DFT results

Task: estimate the r²SCAN-L result for a Nb atom occupying a Si lattice site in β-Si₃N₄ (P6₃/m) (8.33% Nb) (remark: doubtful: differences from other cells or methods may come from unequal k-meshes, smearings or other settings).
Answer: maximum spin magnetic moment on a single atom 0.690 Bohr magnetons

Task: estimate the r²SCAN result for a vanadium atom occupying a Zr lattice site in monoclinic ZrO₂ (P2₁/c) (1 in 8) (remark: doubtful: differences from other cells or methods may come from unequal k-meshes, smearings or other settings).
Answer: maximum spin magnetic moment on a single atom 0.816 Bohr magnetons

Task: estimate the HSE result for the (100) surface of Ni4ZnO5 (C2/m) (4.3 Å film) (remark: not the ground state).
Answer: maximum spin magnetic moment on a single atom 1.535 Bohr magnetons

Q: What does r²SCAN+rVV10 give for tetragonal CrRb₃O₈ (I-42m)?
A: The maximum spin magnetic moment on a single atom is 1.107 Bohr magnetons.